Calculated properties

| Crystal | Symmetry | System | Functional | Remark | Result |
|---|---|---|---|---|---|
| polar Pca2₁ phase of ZrO2 with 3.12 cat.% Ca and compensating vacancies on 1.56% of O sites | - | in-plane lattice fixed to the polar phase's (111) plane at +1% biaxial strain, most stable orientation of this phase, one Zr31CaO63 special quasirandom structure | HSE06 on r²SCAN+rVV10 geometries | not checked against measurements | highest filled level relative to the polar Pca21 film's (aligned at the anions) 0.00 eV; lowest empty level relative to the polar Pca21 film's (aligned at the anions) 0.00 eV |
| gas-phase electron-impact dissociative ionization SeCl + e⁻ → Se⁺ + Cl + 2e⁻ | - | - | CCSD(T)//ωB97X-D3(BJ) | not checked against measurements | thermochemical threshold energy at 0 K 12.19 eV |
| amorphous oxide with a metal composition of In:Ga:Zn = 2:1:2 | - | metal with the most spin at an O vacancy (charge +1) | r2SCAN meta-GGA | not checked against measurements; a learned potential made the glass; this method's Ga and In couplings were 30 to 70% too small in two measured radicals; the isotropic part lacks core polarization; such forms are almost never the stable ones; some sites may ionize in a larger cell; some sites aren't minima in HSE06 | isotropic ⁶⁹Ga hyperfine coupling (mean over 12 sites where that is Ga) 1442 MHz; isotropic ⁶⁹Ga hyperfine coupling (lowest of 12 sites where that is Ga) 610 MHz; isotropic ⁶⁹Ga hyperfine coupling (highest of 12 sites where that is Ga) 2706 MHz; scatter (1σ) of the isotropic ⁶⁹Ga hyperfine coupling (over 12 sites where that is Ga) 717 MHz |
| SiMe3(NHSiMe3) adsorbed on bare Pt(111) | - | coverage 0.94 per nm², reacted: split into Si2C5H16N (on Pt) and CH3 (on Pt), 1 Si-C bond opened | vdW-DF2 | the same calculation in r2SCAN+rVV10 missed its lab check; other products may be lower | reactive adsorption energy from the gas (negative if exothermic) -1.30 eV |
| bare CoSi2(111), ending in a Si-Co-Si trilayer | - | Cl atom (bonded to Zr, and to Si of the surface; one of 2 alike) of intact adsorbed ZrCl4, coverage 0.91 per nm² | r²SCAN+rVV10 | at best metastable, as a reacted form is lower | bond length Cl-Zr 2.56 Å; bond length Cl-Si (to the surface) 2.31 Å; height above the adsorbate-free surface's top heavy atom 2.1 Å |
| Al2O3 (amorphous) | - | one N2 molecule, guest stationary in the most stable position of one cell, its centre 2.16 Å from the nearest atom of the empty glass, nearest guest–host pair N–O at 2.36 Å | r²SCAN+rVV10 | a learned potential made the glass; for the intact gas, which may also react with the glass | Bader charge of the molecule -0.08 e; bond length in the molecule 1.112 Å; largest displacement of an atom of the glass 0.28 Å; strain energy of the glass 0.35 eV |
| amorphous InGaZnO4 (cooled at 270 K/ps) | - | O atom (bonded to 1 In and 2 Ga at 1.82 to 2.17 Å), defect-free, quenched sample 6 | LAK on r²SCAN geometries | such values missed their lab check; a learned potential made the glass | quadrupole coupling C_Q of ¹⁷O 4.47 MHz |
| gaseous GeMeF3 | - | name: trifluoro(methyl)germane | ωB97X-D3(BJ) | - | Hirshfeld charge on the Ge atom 0.65 e; Hirshfeld charge on the methyl ligand 0.03 e; Hirshfeld charge on each F atom -0.23 e |
| a-SiO2 with a surface OH coverage of 4.1 per nm² | - | NH3 adsorbed on a full inhibitor layer of (dimethylamino)trimethylsilane (bound by SiMe3(NMe2) + H* → SiC3H9* + C2H7N; 2.8 per nm²), 1.45 nm² supercell | r²SCAN+rVV10 | this method missed its lab check on layers' densities and losses; one patch of a glass that a learned potential made; the slab has a lower form | molecular adsorption energy (negative if bound) -0.37 eV |
| aq. reaction yielding CH3(NH2) + Si(OH)3(OP(O)(OH)2) from Si(OH)3(NHCH3) + H3PO4 | - | undissociated species, c = 1 mol/L, pure H2O as implicit solvent only | ωB97M-V/SMD//B3LYP-D4 | checked against only a few measurements | Gibbs energy of reaction at 25 °C -43.8 kJ/mol; electronic energy of reaction -52.8 kJ/mol |
| adsorbate-free RuAl(110) | - | recoil ejection of Al from the surface, kick along the outward normal to the Al atom, which has 6 Al-Ru and 4 Al-Al bonds to the surface and lies 0.01 Å below the highest atom, 1.00 nm² cell at 0 K, one trajectory after a recoil of 7.821 eV | r²SCAN molecular dynamics | - | rise of the Al (at 67.28 fs) 3.57 Å; rise of the Al (at 80.96 fs) 4.01 Å; rise of the Al (at 100.01 fs) 4.54 Å |
| intermediate complex in the gas-phase oxidative addition reaction of RhCl(CO)2 with SiH4 yielding RhH(SiH3)Cl(CO)2 | - | singlet state, old and new bonds both present | r²SCAN-D4//ωB97X-D3(BJ) | not checked against measurements | enthalpy at 298 K relative to the separated reactants -75.6 kJ/mol |
| m-phase Hf0.5Zr0.5O2 (P21/c) containing gallium at 3.12% and tantalum at 3.12% of all cations | - | fully relaxed, single Hf15Zr15GaTaO64 SQS | DFT-LDA | - | mean static permittivity (at fixed strain) 18.8; lowest principal static permittivity (at fixed strain) 15.4; middle principal static permittivity (at fixed strain) 19.6; highest principal static permittivity (at fixed strain) 21.5 |
| monoclinic HfO2 | P21/c | Li dopant on a Hf site (LiHf), N↑ − N↓ equivalent to 1 μB at q = -2 and 0 μB at q = -3 | r2SCAN meta-GGA | one charge is never the lowest (negative U) | mass-weighted displacement ΔQ between the charge states (-2/-3) 2.69 amu^½ Å; largest displacement of an atom between the charge states (-2/-3) 0.20 Å |
| Mo(110) + adatom | - | reaction Mo* + 2 HCOOH(g) → Mo(HCOO)2(g) + H2(g) at the added Mo atom (originally bonded to 4 Mo), 1.75 nm² surface cell | r²SCAN+rVV10 | not checked against measurements | overall reaction energy per atom removed 1.20 eV |
| aqueous conversion of [Cr(C2H4NO2)(H2O)4]²⁺ (octahedral, quartet, ligand bound by 1 amine N and 1 carboxyl O) to [Cr(C2H5NO2)(OH)(H2O)4]²⁺ (octahedral, quartet, ligand bound by 1 carboxyl O, protonated at amine N) | - | balanced by liquid water; ligand, in any protonation state: glycinate | PBE0-D3(BJ)/SMD//B3LYP-D4 with no outer waters | not checked against measurements | standard Gibbs energy change at 25 °C 8.0 kJ/mol |
| RuO4 adsorbed on hydroxylated hexagonal La2O3(0001), with 10.0 OH per nm² | - | coverage 0.83 per nm², intact | ωB97M-V//r²SCAN+rVV10 | not checked against measurements; its spin isn't that in which it was relaxed; one of several forms of this termination; the surface is metastable, as it has a lower form | adsorption energy (negative if bound) -1.57 eV |
| wurtzite ZnO | - | N dopant on an O site complexed with a Cu dopant on a Zn site (NO–CuZn), charge 0, spin 1, about C1 symmetry, nucleus: O with 4 Zn at 1.98 to 1.99 Å, 3.75 Å from the atom with the most spin | HSE06 hybrid DFT | - | isotropic ¹⁷O hyperfine coupling a -3.96 MHz; axial ¹⁷O hyperfine coupling b (A∥ = a + 2b) -2.80 MHz; quadrupole coupling eQVzz/h of ¹⁷O -0.52 MHz; field-gradient asymmetry η 0.60; net spin on the atom (in its Voronoi cell) 0.030 electrons; net s spin on the atom (in its PAW sphere) 0.001 electrons |
| otherwise hydrogen-covered silicon (001)-(2×1) surface | - | reaction Br* + H* → HBr(g) (recombinative desorption) at the two atoms of one dimer (Ge-Br and Ge-H), 2.36 nm² surface cell | RPBE//r²SCAN+rVV10 | r2SCAN+rVV10 missed its lab check on barriers; the saddle may be that of another motion | activation barrier 1.72 eV; reverse barrier (from the adsorbed products) 0.01 eV; overall barrier (largest rise from any state to a later one, desorption included) 1.72 eV |
| wurtzite Al0.67Sc0.33N co-doped with Zn (4.17% of cation sites) and Ti (4.17% of cation sites) | - | fully relaxed, single Al28Sc16Ti2Zn2N48 SQS | r²SCAN+rVV10 | - | effective coordination number of Zn 3.9; mean bond length of Zn 2.036 Å; effective coordination number of N 3.8; mean bond length of N 1.952 Å |
| the reactant complex of the gas-phase reaction HfI4 + SiH3OH → Hf(OSiH3)I3 + HI | - | singlet; second reactant: a molecular model of a lone silanol, in its smallest model; surface modeled: silica | ωB97X-D3(BJ) | - | Hf-I distance (bond that the reaction breaks) 2.71 Å; Hf-I Mayer bond order (bond that the reaction breaks) 1.03; H-O distance (bond that the reaction breaks) 0.97 Å; H-O Mayer bond order (bond that the reaction breaks) 0.89; Hf-O distance (bond that the reaction forms) 2.29 Å; Hf-O Mayer bond order (bond that the reaction forms) 0.35 |
| gas-phase reaction GaMe2(NEtMe) → GaMe2 + NEtMe | - | - | ωB97M-V//PBE0-D3(BJ) | not checked against measurements | bond dissociation enthalpy at 298 K 330.3 kJ/mol; Gibbs energy of reaction at 298 K and 1 bar 274 kJ/mol; Gibbs energy of reaction at 500 K and 1 bar 236 kJ/mol; Gibbs energy of reaction at 700 K and 1 bar 198 kJ/mol |
| amorphous oxide with a metal composition of In:Ga:Zn = 2:2:1 | - | Ga atom (bonded to 4 O at 1.81 to 1.96 Å), pristine, quenched model 2 | r²SCAN with semicore states | such values missed their lab check; a learned potential made the glass | quadrupole coupling C_Q of ⁷¹Ga 24.2 MHz |
| Ru(0001) (clean surface) | - | ordered monolayer of the thiol C8H18S (R-SH → RS* + ½ H2, R = octyl), coverage 5.29 molecules nm⁻², 1 per surface cell | optB88-vdW on rev-vdW-DF2 geometries | not checked against measurements | reaction energy per molecule (from the uncoated surface and the gas, negative if favourable) -2.83 eV |